Within DFT (LDA), beta-Si$_3$N$_4$ (started as P63/m) is found to have a calculated minimum direct band gap of 4.363 eV. Experimentally, Si3N4 (c (cubic), Fd-3m) has a band gap of 4.8 eV. Within DFT-HSE06, GaAlSb$_2$ (No. 160) is found to have a calculated minimum direct band gap of 1.040 eV.